compound  symmetry  system  functional  result
orthorhombic GdCd5  Cmmm  -  DFT (r2SCAN)  B0 58 GPa
Zr2Ge  I4/mcm  -  r²SCAN+rVV10  shear modulus 93 GPa; Young's modulus (Y) 224 GPa
tetragonal YZr2N3  I4/mmm  dilute Na dopant  DFT (r2SCAN)  dissolution energy of sodium -0.52 eV; ΔH_sol(Na) at saturation -0.21 eV; V(cell with one Na solute) − V(pristine cell) 2.0 Å³
triclinic Li3Mn2(P2O7)2  P1  -  r²SCAN+U  crystallographic density Dx 2.95 g cm⁻³; energy relative to the most stable decomposition products 13 meV atom⁻¹
orthorhombic Sc4AsTe3  Cmmm  -  DFT (r2SCAN)  crystallographic density Dx 5.44 g cm⁻³; energy relative to the most stable decomposition products 49 meV atom⁻¹; E_coh 4.62 eV per atom; density of states at the Fermi level 0.54 per eV per atom
monoclinic CsTlO  C2/m  gap: HSE06, wavelength: 589, thickness: 500  r²SCAN with independent particles and HSE06's gap, at long wavelengths  long-wavelength refractive index (IPA) 2.17; independent-particle birefringence Δn in the long-wavelength limit 0.053
monoclinic MgRh2Te4  C2/m  without spin polarization  r²SCAN+rVV10  cell volume per atom 25.1 Å³/atom
monoclinic AgCd2InS4  Cm  -  G0W0 with spin-orbit coupling  calculated band gap 1.30 eV
rhombohedral Mg2TeI2  R-3m  -  HSE06+D3  calculated band gap 2.35 eV
PbLa2Br2  P-3m1  (0001) surface  r²SCAN+rVV10  ionization potential (IP) 4.27 eV
hexagonal dihafnium selenide  P63/mmc  -  r²SCAN+rVV10  crystallographic density Dx 11.68 g cm⁻³; energy relative to the most stable decomposition products -40 meV atom⁻¹; E_coh 6.31 eV per atom; density of states at the Fermi level 0.35 per eV per atom
monoclinic C6H5O4N2F  P21/c  -  hybrid DFT (HSE06)  calculated direct band gap 4.54 eV
rhombohedral Sb2TeSe2  R3m  -  G0W0 with spin-orbit coupling  calculated band gap 0.28 eV
Zn4Ti5GeO16  Cm  -  r²SCANh  calculated band gap 3.40 eV
orthorhombic PbGa2Te4  Cccm  -  r²SCAN+rVV10  crystallographic density Dx 6.40 g cm⁻³; energy relative to the most stable decomposition products 22 meV atom⁻¹; E_coh 3.14 eV per atom
orthorhombic MgTa2N4  Cmcm  -  hybrid DFT (HSE06)  calculated direct band gap 1.86 eV; calculated band gap in the presence of spin-orbit coupling 1.29 eV